First-principles data

Formula; Space group; System; Functional; Remark; Result
an isolated pair of neutral Si and As atoms; -; lowest electronic state found; scalar-relativistic r²SCAN; -; "highest occupied molecular orbital energy at a separation of 0.5 Å -1.84 eV; highest occupied molecular orbital energy at a separation of 0.6 Å -1.15 eV; highest occupied molecular orbital energy at a separation of 0.7 Å -2.35 eV; highest occupied molecular orbital energy at a separation of 0.8 Å -2.93 eV; highest occupied molecular orbital energy at a separation of 0.9 Å -3.32 eV; highest occupied molecular orbital energy at a separation of 1 Å -3.67 eV"
the gas-phase dissociation MoI3 → MoI2 + I; -; -; ωB97M-V//ωB97X-D3(BJ); not checked against measurements; ΔE_diss(0 K) 2.40 eV
B_Al–O_N complex at the 180° domain wall lying in the (10-10) plane of wurtzite AlN; -; IDB* zigzag inversion boundary, net charge +1 on the defect, crystal coordinates (0.333, 0.667, 0) and (0.333, 0.667, -0.5) in the non-polar parent cell, defect density on the wall 1 per 93 Å², wall moving as a whole flat front; r²SCAN+rVV10; "not checked against measurements; uncorrected for its images' field, which can attract the wall"; "energy barrier for the domain wall to step through the defect in the easier direction 2.078 eV; E_a for the wall step through the defect, harder direction 2.317 eV; maximum cumulative energy rise as the domain wall passes the defect, easier direction 3.109 eV; highest overall energy barrier for domain-wall motion past the defect in the harder direction 3.705 eV"
amorphous In-Ga-Zn oxide (In:Ga:Zn = 1:1:4); -; "O atom (bonded to 1 Ga and 3 Zn; to 1 Ga and 2 Zn without the defect; 2.76 Å from the defect) at an O vacancy holding two H (charge +2; as one H on metal and a hydroxyl; the missing O was bonded to 2 Ga and 1 Zn; nearest metals Ga at 1.8 Å, Zn at 1.9 Å, Ga at 2.0 Å, Ga at 3.2 Å and Ga at 3.4 Å)"; LAK on r²SCAN geometries; "such values missed their lab check; a learned potential made the glass"; ¹⁷O C_Q -3.29 MHz
Ag(111) at a terrace loading of 0.9 Br/nm²; -; etch step *AgBr + *Br → AgBr2(g) (the Ag is an adatom, and takes Br from the terrace), in-plane supercell area: 1.15 nm2; r²SCAN+rVV10; not checked against measurements; "activation barrier 0.05 eV; E_TS − E_products(ads) 0.07 eV"
the reaction H2* → 2 H* on Rh(111) precovered with 7.9 H per nm²; -; 1.01 nm² cell; harmonic transition-state theory on r²SCAN+rVV10//rev-vdW-DF2; "the same calculation in rev-vdW-DF2 missed its lab check on clean surfaces' barriers; the slab's lower magnetic state isn't used"; "log₁₀(k_−1/s⁻¹), reverse step, per site with θ = 1 for each reacting adsorbate, T = 300 °C 8.5; log10 of the unblocked reaction probability per gas-surface encounter at 300 °C (no blocking by the layer) 0.0"
*SiCl(CH3)3 → *Si(CH3)3 + *Cl over Mo(110); -; -; harmonic transition-state theory on rev-vdW-DF2; this method missed its lab check on barriers; "log10 of the rate constant of the forward reaction in s⁻¹ at 200 °C 8.4; log10 of the rate constant of the forward reaction in s⁻¹ at 300 °C 9.0; log10 of the rate constant of the forward reaction in s⁻¹ at 400 °C 9.5; log₁₀(k_−1/s⁻¹), reverse step, per site with θ = 1 for each reacting adsorbate, T = 300 °C -3.9; log10 of the reaction probability per incident gas molecule at 300 °C -1.3"
layered hexagonal phase of AlN with an indium cation fraction of 33.3%, constrained to stay flat; -; +2% biaxial strain relative to the wurtzite phase's (0001) plane, one Al32In16N48 SQS cell; r²SCAN+rVV10; not checked against measurements; "lattice constant a 3.307 angstrom; unit-cell edge c 4.731 angstrom"
tetragonal Nb2Al; P42/mnm, tetragonal; -; rev-vdW-DF2; -; "minimum Al-Al distance 2.684 angstrom; d_min(Al-Nb) 2.787 angstrom; minimum Nb-Nb distance 2.552 angstrom"
exchange reaction Al(C2H5)3(g) + SiH2Cl2(g) → Al(C2H5)2Cl(g) + SiH2ClCH2CH3(g); -; -; PBE0-D3(BJ)//ωB97X-D3(BJ); not checked against measurements; heat of reaction ΔH at 298 K -96.1 kJ/mol
O-site F in amorphous Ga-Zn mixed oxide ([Ga]:[Zn] = 1:2); -; O site, original bond lengths 1.87 Å (Ga) and 1.99, 2.20, 2.21 Å (Zn), Fermi energy at the CBM, relative to ½F2 and ½O2; DD-PBE0; "a learned potential made the glass; not checked against measurements; one site in one model"; "defect formation energy E^f[X^q] for q = +1 0.04 eV; defect formation energy E^f[X^q] for q = -1 -0.84 eV"
interstitial Sb in amorphous Al2O3; -; in the -1 charge state, mean over the most stable site of each cell; r2SCAN; "this method missed its lab check; a learned potential made the glass"; minimum interatomic distance to Sb 2.20 angstrom
an isolated pair of neutral Na and Sb atoms; -; lowest electronic state found, relative to the separate atoms; scalar-relativistic r²SCAN; not checked against measurements; "interatomic potential at 0.2 Å 10069.6 eV; interatomic potential at 0.25 Å 6199.9 eV; interatomic potential at 0.3 Å 4106.4 eV; interatomic potential at 0.35 Å 2864.9 eV; interatomic potential at 0.4 Å 2041.9 eV; interatomic potential at 0.45 Å 1472.1 eV"
(33-61) boundary between twin-related grains of WC in the WC crystal structure; -; -; r2SCAN; not checked against measurements; "ideal fracture energy referenced to plain, relaxed crystal surfaces 4.19 J m-2; bulk cleavage energy on the grain boundary planes 8.53 J m-2"
Σ99 (7 7 10)[1-10] symmetric tilt grain boundary in bcc W; -; -; PBEsol + Landauer transport; the same calculation in r2SCAN missed its lab check; "resistance-area product 1.14 fΩ m²; R̄ 51.5 %; Landauer conductance per unit cross-sectional area 0.4495 ×10¹⁵ S/m²"
gaseous Si(vinyl); -; name: vinylsilicon; binary-encounter-Bethe (BEB) theory on Hartree-Fock orbitals with an ωB97M-V threshold; not checked against measurements; "peak electron-impact TICS 8.99 Å²; electron ionization (EI) cross-section peak energy 60 eV"
the gas-phase dissociation WOS⁻ → WO + S⁻; -; -; ωB97M-V//ωB97X-D3(BJ); "not checked against measurements; a ground state's spin is unsure"; dissociation energy at 0 K 4.85 eV
the reaction CH3N(C)CH2C(CH2)O* + O* → CH3N(C)CH2C(CH)O* + OH* on Ni(111); -; -; harmonic transition-state theory on r²SCAN+rVV10//rev-vdW-DF2; the same calculation in rev-vdW-DF2 missed its lab check on barriers; "log10 k_fwd (s⁻¹ per site, unit coverages) at 200 °C 2.2; log10 k_fwd (s⁻¹ per site, unit coverages) at 300 °C 4.2; log10 k_fwd (s⁻¹ per site, unit coverages) at 400 °C 5.5; log₁₀(k_−1/s⁻¹), reverse step, per site with θ = 1 for each reacting adsorbate, T = 300 °C 5.3"
InP (F-43m) with Se on 3.12% of the P sites (6.1×10²⁰ cm⁻³); -; periodic array of neutral dopants, at the undoped r2SCAN+rVV10 lattice, no spin-orbit coupling; LAK on r²SCAN geometries; not checked against measurements; "carrier group velocity at the Fermi surface divided by that of the pristine host band, corrected for the array's zone folding 0.98; Fermi-surface spectral weight of the unfolded band 98 %; projection of the band onto Se atoms at the Fermi surface 2.4 %; wavefunction weight of the undoped band on the replaced atom at k_F 1.3 %"
CNH* → NH* + C* on Hf/N-terminated HfN(100); -; -; harmonic transition-state theory on RPBE//rev-vdW-DF2; "the program warned about an electronic state; the barrier may be too low, as DFT didn't follow the whole path"; "log10 of the rate constant of the forward reaction in s⁻¹ at 200 °C -2.1; log10 of the rate constant of the forward reaction in s⁻¹ at 300 °C 0.5; log10 of the rate constant of the forward reaction in s⁻¹ at 400 °C 2.3; log₁₀(k_−1/s⁻¹), reverse step, per site with θ = 1 for each reacting adsorbate, T = 300 °C 4.0"
otherwise H-covered 4H-SiC(0001) with bilayer steps; -; reaction Al(CH3)3(g) → Al(CH3)2* + CH3* (dissociative adsorption) at two neighbouring atoms of a step's edge (bare C and bare C), 2.62 nm² cell; r²SCAN+rVV10; -; "zero-point vibrational energy (ZPVE) correction to the adsorption energy of the reactant before it reacts 0.00 eV; ΔZPE of reaction (separated reactants → product) 0.12 eV"
bare Ru(10-10) slab; -; reaction MoO2Cl2 → MoOCl2* + O*, 0.92 nm² periodic slab model; optB88-vdW//r²SCAN+rVV10; "r2SCAN+rVV10 missed its lab check on barriers; a higher saddle may lie on the way; its electronic state is in doubt; r2SCAN+rVV10's magnetism here may be an artefact"; "ΔE‡ (from the adsorbed state) 0.68 eV; E_TS relative to the separated reactants -3.64 eV"
Si dangling bond back-bonded to three Si atoms near the Al2O3/Si(001) interface; -; 0.9 Å into the Si from interface 1, the upper (001) face of Si against Al2O3, total charge +1, reaction: Si-H + H on an anion → bare Si + H2; HSE06; "one path at one site in one model; the end was held apart, and is no minimum; a doubtful saddle; no saddle lies above both ends; this method missed its lab check"; activation energy of the reverse reaction 0.00 eV
Σ = 3 [1-10] (441)//(225) asymmetrical tilt boundary in NaCl-type MgO; -; -; HSE06; not checked against measurements; work of separation of the interface 3.62 J m-2
the gas-phase dissociative ionization e⁻ + SnCl(OH) → SnCl⁺ + OH + 2 e⁻; -; -; CCSD(T)//ωB97X-D3(BJ); not checked against measurements; 0 K thermochemical threshold energy 11.20 eV
amorphous InGaZnO4 (cooled at 270 K/ps); -; "O atom (bonded to 3 In; 3.69 Å from the defect) at an O vacancy holding one H (charge -1; as H on metal; the missing O was bonded to 1 In, 1 Ga and 2 Zn; nearest metals Zn at 1.7 Å, Zn at 1.8 Å, Ga at 1.8 Å, In at 2.6 Å and Zn at 3.3 Å)"; LAK on r²SCAN geometries; "such values missed their lab check; a learned potential made the glass; it may ionize in a larger cell; metals trap two of the electrons, and in HSE06 such forms are almost never as stable as charge +1"; ¹⁷O C_Q 4.33 MHz
lone ruthenium adatom on a pseudomorphic Cu monolayer film on Co(0001); -; -; RPBE; "the same calculation in r2SCAN+rVV10 missed its lab check on metal adatoms; the added element's arrangement is assumed"; energy of adsorption from the free atom (negative for stable adsorption) -2.862 eV
charge-compensated Gd-doped tetragonal ZrO2 (P42/nmc) with Gd on 6.25% of cation sites and vacancies on 1.56% of O sites; -; epitaxial constraint: polar phase (001), biaxial strain -3%, orientation of lowest energy for this phase, 1 SQS, Zr30Gd2O63; r²SCAN+rVV10; this method missed its lab check; relative energy with respect to the ferroelectric Pca2_1 film -37.3 meV per formula unit
theta-Al2O3; -; vacant O site, charge -1, spin 1/2, on the O site with 3 Al at a mean 1.79 Å, about Cs symmetry, nucleus: Al with 5 O at 1.89 to 2.07 Å, with the most spin; r²SCAN on HSE06 geometries; the isotropic part lacks core polarization; "²⁷Al isotropic hyperfine coupling constant 787 MHz; axial part b of the aluminum-27 hyperfine interaction (A∥ = A_iso + 2b) 21.8 MHz"
pristine Mo(110) compared to a-SiO2 with a surface OH density of 4.1 per nm²; -; "initial uptake of tricarbonyl(trimethylenemethane)ruthenium after the inhibitor acetic acid (100 Pa; a layer with a one-molecule gap in each cell wherever it stays), precursor gas at 10 Pa"; transition-state theory on r²SCAN+rVV10 (no better than guessing on published processes); "this method missed its lab check on sticking probabilities; first steps on ideal surfaces, not a film's selectivity; one patch of a glass that a learned potential made; the reference surface relaxed to a lower form; the slab has a lower form; this approach missed its lab check on selectivity"; log10 of the relative uptake rate on Mo(110) versus SiO2 at 150 °C 11.4
gas-phase reaction AlH3(NEtMe2) + HF → AlH2F(NEtMe2) + H2; -; -; ωB97M-V//PBE0-D3(BJ); -; "heat of reaction at 298 K (ΔH, negative if exothermic) -182.9 kJ/mol; ΔG_r at 298 K and 1 bar -175 kJ/mol; ΔG_r at 500 K and 1 bar -170 kJ/mol; ΔG_r at 700 K and 1 bar -166 kJ/mol"
Ca-substituted anatase TiO2 with 1 Ca on the Ti sublattice and 1 vacancy on the O sublattice per 8 f.u.; -; lowest-energy config. found, stress σ = 0; r²SCAN+rVV10; "this method missed its lab check; the anatase cell is probably only metastable; these methods wrongly put other TiO2 phases below rutile"; relative energy (rutile = 0) -40.8 meV per formula unit